Simulation summary

## CaPdGaGe (R3m)
PET-MAD-S 1.6 (machine-learned potential) results
Voigt–Reuss–Hill shear modulus: 24.93 GPa
polycrystalline Young's modulus (Hill): 66.81 GPa
elastic stiffness coefficient c11: 127.6 GPa
elastic stiffness coefficient c12: 85.70 GPa
elastic stiffness coefficient c13: 37.06 GPa
elastic stiffness coefficient c33: 85.57 GPa

## monoclinic GaAl3As2P2 (Pm, no. 6)
LAK results
remark: doubtful
effective mass of electrons: 0.38 m_e

## wurtzite MgS (P6_3mc, no. 186)
DFT (LDA) results
total energy per atom referenced to the zinc-blende (B3) structure: -8.79 meV/atom

## orthorhombic AgZn5 (Cmmm, no. 65)
DFT (LDA) results
atomic volume: 13.4 Å3/atom

## KMnBiCl6 (P312), spins ferromagnetic
DFT (LDA) results
remark: doubtful: it relaxed to a cell whose proportions differ from the given one's by over 8%
ΔEf: -1.46 eV/atom

## Hf2AlC MAX phase (P6_3/mmc, no. 194)
N12 results
elastic stiffness coefficient c33: 265.5 GPa
elastic stiffness coefficient c44: 103.5 GPa
VRH Poisson's ratio: 0.209
longitudinal wave velocity of the polycrystalline aggregate: 5.426 km/s
transverse sound velocity vt of the polycrystalline aggregate: 3.292 km/s
elastic Debye temperature θD: 429.0 K

## Ca3RhO6 (Fm-3m)
DFT-PBEsol results
optical reflectance for 589 nm light: 9.891 %
index of refraction at 589 nm: 1.206
imaginary refractive index (589 nm): 0.698
index of refraction at 193 nm: 1.966
imaginary refractive index (193 nm): 1.360

## rhombohedral AlCuF6 (R-3, no. 148)
DFT-PBEsol results
remark: doubtful
effective mass of electrons: 5.15 m_e

## Mg3S2Te (P63mc)
AM05 results
atomic volume: 26.6 Å3/atom

## monoclinic Li4CdN2 (C2/m, no. 12), +2.4% biaxial strain parallel to (0001)
MN15-L results
remark: doubtful
imaginary refractive index (589 nm): 0.373

## hexagonal TiMoPbC (P6_3mc, no. 186)
PET-OMat-S (machine-learned potential) results
atomic volume: 15.7 Å3/atom

## tetragonal BaCaMnO4 (I4mm, no. 107), +0.5% strain applied along the [001] axis
MACE-MPA-0 (machine-learned potential) results
E_strain: 0.085 meV/atom
uniaxial stress σ (positive in tension): 0.370 GPa

## monoclinic CoPtBr6 (C2/m, no. 12), AFM, alternating (010) planes
rVV10 results
magnetic moment: 0.00 μ_B/atom

## tetragonal Fe6Cu3PdIr2 (P4/mmm, no. 123)
SCAN+rVV10 results
computed Eg: 0.00 eV

## tetragonal Ir3RuCu2 (P4mm, no. 99)
DFT-r2SCAN results
D(E) averaged from about 0.2 eV below to about 0.2 eV above EF: 0.794 states/eV per atom

## trigonal Bi2CN2O2 (P-3m1, no. 164)
DFT (LDA) results
atomic volume: 15.0 Å3/atom

## tetragonal LiZn2AlSe4 (I-4, no. 82)
HSE12+SOC results
atomic volume: 22.9 Å3/atom

## tetragonal Sc4ZrAg (P4/mmm, no. 123), (001)-plane biaxial strain: +2.4%, cell clamped out of plane
DFT-PBEsol results
computed Eg: 0.00 eV

## orthorhombic BaNa2GeSSe3 (Cmm2, no. 35)
DFT-r2SCAN results
ΔEf: -1.33 eV/atom

## tetragonal CaPt2GaSi (P4/nmm, no. 129)
SOGGA results
D(E) averaged from about 0.2 eV below to about 0.2 eV above EF: 0.558 states/eV per atom

## tetragonal Ca2MgAsN (P4/mmm, no. 123)
SOGGA results
elastic stiffness coefficient c44: 64.59 GPa
VRH Poisson's ratio: 0.175
longitudinal wave velocity of the polycrystalline aggregate: 6.706 km/s
transverse sound velocity vt of the polycrystalline aggregate: 4.209 km/s
elastic Debye temperature θD: 519.1 K

## spinel MgV2O4 (Fd-3m, no. 227)
DFT-r2SCAN results
remark: not the ground state
magnetic moment: 0.57 μ_B/atom

## rhombohedral Mg3IrO6 (R-3, no. 148), +2% biaxial strain parallel to (0001)
revTPSS results
D(E) averaged from about 0.4 eV below to about 0.4 eV above EF: 0.626 states/eV per atom
E_strain: 5.566 meV/atom
mean in-plane stress (negative in compression): 4.242 GPa

## monoclinic Na2ScPSe2S2 (P2/m, no. 10)
DFT-HSE06 results
theoretical density: 3.427 g/cm³
average nearest-neighbor distance ⟨dNN⟩: 2.638 Å
lattice parameter a: 6.564 Å
unit-cell parameter b: 3.763 Å
lattice parameter c: 7.066 Å
conventional unit cell angle β: 107.2 degrees